Simulation summary

We ran r2SCAN meta-GGA on a (110) slab of WTa (Cmmm) and found that its specific surface energy is 3.35 J/m².
We ran r2SCAN meta-GGA on a (110) slab of Co2LaSi2 (P21/c) (spin-paired calculation) and found that its specific surface energy is 1.44 J/m².
When a (110) slab of Ag15Ge2P15N32 (I-4) is calculated with r2SCAN meta-GGA (remark: may be polar), the specific surface energy is 1.49 J/m².
When a (102) slab of Co2ScP2 (I4/mmm) is calculated with r2SCAN meta-GGA, the specific surface energy is 1.68 J/m².
When the (110) surface of CaScGaSiO6 (P21/c) is calculated with r2SCAN meta-GGA, the specific surface energy is 1.02 J/m².
When a (110) slab of ScRbTe2 (I4/mcm) is calculated with r2SCAN+rVV10 (remark: may be polar), the specific surface energy is 0.69 J/m².
When a (11-20) slab of GaLuF6 (R-3) is calculated with r2SCAN meta-GGA, the specific surface energy is 0.86 J/m².
We ran r2SCAN meta-GGA on a (001) slab of Pt5Pd (C2/m) and found that its specific surface energy is 1.67 J/m².